Calculated properties

formula; system; theory; remark; log10 of the backward rate constant in s⁻¹ (300 °C, per site at unit coverages)
adsorbed HCOOH → adsorbed CHOH + adsorbed O on Ru(0001) bearing 1.9 adsorbed chd per nm²; 1.59 nm² cell, chd: 1,3-cyclohexadiene; harmonic transition-state theory on RPBE//rev-vdW-DF2; an adsorbed state may be short-lived; 2.4
CH3CH2I(a) → CH2CH2I(a) + H(a) on the Rh(111) surface with a preadsorbed iodine density of 5.0 atoms/nm²; 1.01 nm² surface supercell; harmonic transition-state theory on rev-vdW-DF2; "this method missed its lab check on clean surfaces' barriers; an adsorbed state may be short-lived"; 9.0
reaction Ti(N(CH3)2)2Cl2* + SiI3* → Ti(N(CH3)2)2Cl* + SiClI3* on Si-terminated C49-TiSi2(021) (axes a < c < b); -; harmonic transition-state theory on rev-vdW-DF2; "this method missed its lab check on barriers; further bonds break past the saddle"; 13.1